Calculations on In2GaAl3P3As3 (space group Cm) with DFT-PBEsol yield a ρ_calc of 4.168 g/cm3, an average nearest-neighbour interatomic distance of 2.415 Å, a lattice parameter a of 6.991 Å, a unit-cell parameter b of 12.11 Å, a c-axis lattice parameter of 6.968 Å and a β angle of the conventional unit cell of 109.5 degrees.

Calculations on In3Al4GaAs8 (indium aluminum gallium arsenide) (space group Amm2) with DFT (LDA) yield a ρ_calc of 4.843 g/cm3, an average nearest-neighbour interatomic distance of 2.470 Å, a lattice parameter a of 4.086 Å, a unit-cell parameter b of 16.34 Å, a c-axis lattice parameter of 11.52 Å and an average nearest-neighbor distance around Ga (CN = 4) of 2.458 Å.

With DFT-PBE, we obtain for ZrHf3O8 (space group C222) a ρ_calc of 7.326 g/cm3, an average nearest-neighbour interatomic distance of 2.068 Å, a lattice parameter a of 5.674 Å, a unit-cell parameter b of 10.63 Å, a c-axis lattice parameter of 5.674 Å and an average nearest-neighbor distance around Hf (CN = 6) of 2.091 Å.

With DFT-PBEsol, we obtain for Pt6Li3Pd (space group Pm) a ρ_calc of 15.29 g/cm3, an average nearest-neighbour interatomic distance of 2.640 Å, a lattice parameter a of 4.663 Å, a unit-cell parameter b of 2.704 Å, a c-axis lattice parameter of 11.30 Å and a β angle of the conventional unit cell of 98.32 degrees.

Calculations on BiSbNi2 (space group P-6m2) with DFT-PBEsol yield a ρ_calc of 10.42 g/cm3, an average nearest-neighbour interatomic distance of 2.566 Å, an average nearest-neighbor distance around Bi (CN = 6) of 2.667 Å and an average nearest-neighbor distance around Sb (CN = 6) of 2.622 Å.

Calculations on SnGe3HfSiN8 (space group Pm) with DFT-PBE yield a ρ_calc of 5.666 g/cm3, an average nearest-neighbour interatomic distance of 1.862 Å, a lattice parameter a of 8.168 Å, a unit-cell parameter b of 3.192 Å, a c-axis lattice parameter of 8.410 Å and a β angle of the conventional unit cell of 118.9 degrees.

Calculations on Ga5AlPN5 (space group Cm) with DFT-PBEsol yield a ρ_calc of 5.290 g/cm3, an average nearest-neighbour interatomic distance of 1.971 Å, a lattice parameter a of 12.14 Å, a unit-cell parameter b of 3.272 Å, a c-axis lattice parameter of 7.817 Å and a β angle of the conventional unit cell of 105.4 degrees.

With DFT-PBEsol, we obtain for In3Al3Sb2PAs3 (space group P31m) a ρ_calc of 4.755 g/cm3, an average nearest-neighbour interatomic distance of 2.510 Å, a lattice parameter a of 7.325 Å, a c-axis lattice parameter of 6.949 Å, an average nearest-neighbor distance around P (CN = 4) of 2.436 Å and an average nearest-neighbor distance around Sb (CN = 4) of 2.709 Å.

Calculations on Zr2NbC3 (zirconium niobium carbide) (space group Immm) with DFT-PBE yield a ρ_calc of 6.954 g/cm3, an average nearest-neighbour interatomic distance of 2.295 Å, a lattice parameter a of 3.271 Å, a unit-cell parameter b of 4.627 Å, a c-axis lattice parameter of 9.825 Å and an average nearest-neighbor distance around Zr (CN = 6) of 2.328 Å.

Calculations on Ca2ZrTiO6 (space group I4/m) with DFT (LDA) yield a ρ_calc of 4.473 g/cm3, an average nearest-neighbour interatomic distance of 2.039 Å, a lattice parameter a of 5.431 Å, a c-axis lattice parameter of 7.936 Å and an average nearest-neighbor distance around Ca (CN = 8) of 2.563 Å.

Calculations on In4GaSb2As3 (space group Cm) with DFT-PBEsol yield a ρ_calc of 5.622 g/cm3, an average nearest-neighbour interatomic distance of 2.607 Å, a lattice parameter a of 22.63 Å, a unit-cell parameter b of 4.382 Å, a c-axis lattice parameter of 6.171 Å and a β angle of the conventional unit cell of 105.7 degrees.

Calculations on In3AsP2 (space group Cc) with DFT (r2SCAN) yield a ρ_calc of 5.002 g/cm3, an average nearest-neighbour interatomic distance of 2.571 Å, a lattice parameter a of 7.315 Å, a unit-cell parameter b of 12.67 Å, a c-axis lattice parameter of 7.313 Å and a β angle of the conventional unit cell of 109.5 degrees.